DFT results

BEEF-vdW on rescaled rev-vdW-DF2 geometries gives subsurface H_i in Ir(100) (1.7 H nm⁻², minimum-energy subsurface site no deeper than 2.15 Å) (remark: the same calculation in rev-vdW-DF2 missed its lab check on pure metals; the real surface reconstructs, unlike this one) an energy change per hydrogen atom absorbed from H2 gas (negative if energy is released) of 1.22 eV.

r2SCAN-D4/SMD//B3LYP-D4 with 12 explicit outer waters predicts that the aqueous equilibrium [GeF(OH)5]²⁻ + HF ⇌ [GeF2(OH)4]²⁻ + H2O (remark: not checked against measurements, and ωB97M-V/SMD's mean absolute error on binding constants is 1.8 log units) has a base-10 logarithm of the equilibrium constant at 25 °C of 4.7.

rev-vdW-DF2//r2SCAN+rVV10 gives the reaction AlEt3 → AlEt2* + Et* (AlEt3 = triethylaluminium) on clean W(110) (surface cell area 1.13 nm²) (remark: r2SCAN+rVV10 missed its lab check on barriers; a lower path may exist; a lower, reacted state exists; the saddle may be that of another motion) a surface reaction barrier starting from the adsorbed state of -0.01 eV.

RPBE ΔSCF on r2SCAN+rVV10 geometries predicts that a Sc atom (bonded to 15 C) of gaseous tris(methylcyclopentadienyl)scandium (Sc(MeCp)3) (isolated gas-phase molecule) (remark: its lab check passed, but lacked some of these elements; its calibration, in a metal, may not carry over; less sure for a transition metal in a compound) has a Sc 2p3/2 ionization potential (IP, relative to vacuum, aligned to one experimental line) of 405.19 eV.

optB88-vdW//rev-vdW-DF2 gives Mo(110): C2H4* → 2 CH2* (remark: the same calculation in rev-vdW-DF2 missed its lab check) an intrinsic activation energy of the surface step, from the adsorbed reactant of 0.89 eV and an ETS relative to the gas-phase reactant of -0.77 eV.

r²SCAN predicts that a B_i center in cubic Al3Sc [Pm-3m, no. 221] (lowest-energy site, B coordinated by 4 Al and 2 Sc, referenced to α-rhombohedral B) (remark: not checked against measurements) has a heat of solution without zero-point correction of 1.55 eV.

r2SCAN with HSE06 band edges predicts that a Hf_Dy center in cubic Dy2O3 [Ia-3, no. 206] (8a site, 6-fold coordinated by O, average neighbour distance 2.28 Å, at the chemical potentials giving the lowest formation energy, μ_Hf = -0.04 eV and μ_Dy = -0.77 eV referenced to the elements) (remark: a lower state may be missing; the guest's 4f shell is frozen; not checked against measurements) has a formation energy in the +1 charge state with the Fermi level at the valence band maximum of -4.44 eV, a formation energy in the -1 charge state with the Fermi level at the valence band maximum of 6.29 eV and a formation energy (EF = Eg/2) of -1.72 eV.

r2SCAN+rVV10 gives the etch step (*Ge)2(*GeCl)SiCl + HCl(g) → (*Ge)(*GeCl)SiCl2 + *GeH (HCl breaking the Si-Ge back bond; Ge in place of three of the site's Si neighbours) on Si(100)-(2×1):Cl with one Cl per dimer atom (cell area 1.18 nm²) a new Si-Cl bond length in the product of 2.05 Å and a new Ge-H bond length in the product of 1.54 Å.

HSE06 (relaxed in HSE06) gives H_i defect in amorphous Ga-Zn oxide, cation ratio Ga:Zn = 1:1 (sample average) (remark: a learned potential made the glass; not checked against measurements; the RPA puts such levels lower in energy) a conduction band minimum minus the (+1/-1) transition level from the lowest formation energy over sites in each charge state (only the hydride included for -1) of -0.22 eV and an energy of the conduction band minimum relative to the (+1/-1) transition level, between each charge state's most favourable site of -0.18 eV.

harmonic transition-state theory on r2SCAN+rVV10//rev-vdW-DF2 predicts that the reaction Si3H8* → SiH3SiH2SiH2* + H* on Si-terminated hexagonal MoSi2(10-11) (remark: the same calculation in rev-vdW-DF2 missed its lab check on barriers; a bond is so stretched that an adsorbate may be little more than its pieces; the saddle has no imaginary mode on a rigid slab; the saddle is mainly another motion than the bond's breaking) has a log10 kb (s⁻¹ per site, unit coverages) at 300 °C of -1.9.

ωB97X-D3(BJ) predicts that gaseous AsFBr2⁺ (doublet, cation of: dibromofluoroarsine) has a harmonic normal-mode frequency no. 1 of 6 counted from the lowest of 99 cm⁻¹, a harmonic normal-mode frequency no. 2 of 6 counted from the lowest of 187 cm⁻¹, a harmonic normal-mode frequency no. 3 of 6 counted from the lowest of 190 cm⁻¹, a harmonic normal-mode frequency no. 4 of 6 counted from the lowest of 311 cm⁻¹, a harmonic normal-mode frequency no. 5 of 6 counted from the lowest of 376 cm⁻¹ and a harmonic normal-mode frequency no. 6 of 6 counted from the lowest of 781 cm⁻¹.

transition-state theory on optB88-vdW//r2SCAN+rVV10 gives MoCl5 adsorbed on a full inhibitor layer of acetylacetone (enol) (bound by Hacac + OH* → C5H7O2* + H2O; 2.8 per nm²), less one molecule per cell, on Co native oxide surface model: wurtzite CoO(0001), 5.7 OH/nm², all bridging (1.40 nm² supercell, gas pressure 10 Pa) (remark: not checked against measurements; a surface atom is drawn up, over an unknown barrier; its electronic state is in doubt; this method nearly closes the oxide's gap; with estimated vibrations) a log10(equilibrium coverage) of the molecularly adsorbed species at 400 °C, as a fraction of sites and with reactions neglected of 0.0.

transition-state theory on ωB97M-V//r2SCAN+rVV10 predicts that octylphosphonic acid adsorbed on methylated amorphous SiO2 (a model of SiOCH), with 2.8 Si-CH3 and 1.4 OH per nm² (2.90 nm² cell) (remark: not checked against measurements; one patch of a glass that a learned potential made; the slab may have a lower form) has a kB T² d ln k_des/dT for molecular desorption at 250 °C of 1.43 eV, a log10 of the molecular desorption rate constant in s⁻¹ at 150 °C of 3.8, a log10 of the molecular desorption rate constant in s⁻¹ at 250 °C of 7.1, a log10 of the molecular desorption rate constant in s⁻¹ at 350 °C of 9.3 and a log10 of the molecular desorption rate constant in s⁻¹ at 450 °C of 10.9.

HSE06-D3(BJ)//r2SCAN+rVV10 predicts that the etch step (*N)2ZrF2 + H2O(g) → (*N)ZrF2(OH) + *NH (H2O breaking the Zr-N back bond; once the site has reacted with 1 HF; Zr in place of the reacting Si atom; the site also has a dative bond to *NH; the site also has a dative bond to *NH2) on β-Si3N4(0001) surface with 6.0 NH2 groups and 6.0 NH groups per nm² (cell area 1.50 nm²) has a computed E_gap (thin slab, incl. surface states, before reaction) of 4.49 eV, a pre-reaction highest occupied energy level of the slab with respect to vacuum of -5.35 eV, a LUMO level of the slab before the etch step (E_vac = 0) of -0.86 eV and a computed HOMO–LUMO gap of the thin slab with the reaction products adsorbed, including surface states of 4.52 eV.

r2SCAN-D4//ωB97X-D3(BJ) gives the gas-phase electron-impact dissociative ionization AlCl(NH2)2 + e⁻ → Cl⁺ + Al(NH2)2 + 2e⁻ (remark: not checked against measurements) a thermochemical threshold at 0 K of 18.19 eV.

scalar-relativistic r2SCAN predicts that an isolated pair of neutral Na and Cu atoms (lowest electronic state found, positive if the Cu end is positive) has a dipole at 1 Å internuclear separation of -1.19 D, a dipole at 1.1 Å internuclear separation of -2.20 D, a dipole at 1.2 Å internuclear separation of -3.16 D, a dipole at 1.3 Å internuclear separation of -3.45 D, a dipole at 1.4 Å internuclear separation of -3.67 D and a dipole at 1.5 Å internuclear separation of -3.85 D.